DFT results

According to RPBE, the (101̄4) facet of manganese iron silicide (Mn₂Fe₇Si₃) [P3m1] has a RPBE molecular adsorption energy of N₂ of -0.36 eV.
According to RPBE, the (0001) facet of lithium zinc phosphide (Li₆Zn₂P) [P3̄m1] has a RPBE molecular adsorption energy of N₂ of -0.32 eV.
According to RPBE, the (001) facet of Nb-Co-Al compound NbCoAl [Cmcm] has a RPBE molecular adsorption energy of N₂ of -1.09 eV.
At the RPBE level, the (110) facet of Li-La-Tl compound LiLa₄Tl₃ [Im3̄m] shows a RPBE molecular adsorption energy of N₂ of -2.53 eV.
According to RPBE, the (10-10) surface of Tc3Co [P63/mmc] has a RPBE molecular adsorption energy of N₂ of -0.61 eV.
At the RPBE level, the (0001) facet of Y-Fe-Al compound Y₂Fe₉Al₈ [R3̄m] shows a RPBE molecular adsorption energy of N₂ of -1.03 eV.
According to RPBE, the (101) surface of ScNiSi [Pnma] has a RPBE molecular adsorption energy of N₂ of -0.33 eV.
At the RPBE level, the (111) surface of CaB6 [Pm-3m] shows a RPBE molecular adsorption energy of N₂ of -0.10 eV.
According to RPBE, the (111) facet of calcium osmium boride (CaOs₂B₂) [Fddd] has a RPBE molecular adsorption energy of N₂ of -1.20 eV.
At the RPBE level, a Lu₆Y₆Ni₂CuGa₃Ge₆(101) slab [Pm] shows a RPBE molecular adsorption energy of N₂ of -1.64 eV.
At the RPBE level, the (101) facet of rhenium phosphide (Re₂P) [Pnma] shows a RPBE molecular adsorption energy of N₂ of -0.48 eV.
At the RPBE level, the (110) surface of YbNi4Si [Cmmm] shows a RPBE molecular adsorption energy of N₂ of -0.90 eV.